r2SCAN+U predicts that Cr2SnO8 in C2/m has a formation energy of -1.6 eV/atom. r²SCAN predicts that ScHfIr6 in P4/mmm has a shear modulus of 143 GPa and a Young's modulus of 366 GPa.